Calculated properties

r2SCAN meta-GGA predicts that Al7La3SrSi (space group R3m, rhombohedral) has a ΔEf of -0.46 eV atom⁻¹.
r2SCAN meta-GGA gives V5Se4 (space group I4/m, tetragonal) (treated as non-magnetic) a ΔEf of -0.73 eV atom⁻¹.
DFT (PBEsol) predicts that RuBaO4 (space group Pnma, orthorhombic) has a ΔEf of -1.67 eV atom⁻¹.
DFT (PBE) predicts that U4Ga13 (space group Im-3m) has a ΔEf of -0.21 eV atom⁻¹.
r2SCAN+rVV10 gives CdCs2I4 (space group I-42d, tetragonal) a ΔEf of -1.25 eV atom⁻¹.
DFT (PBE) gives V3B2O8 (space group R3m, rhombohedral) a ΔEf of -2.23 eV atom⁻¹.
HSE06 hybrid DFT predicts that PdLi2Cl4 (space group Cmce, orthorhombic) has a ΔEf of -1.38 eV atom⁻¹.
r2SCAN+rVV10 gives AcCs2Br5 (space group C2/c, monoclinic) a ΔEf of -2.21 eV atom⁻¹.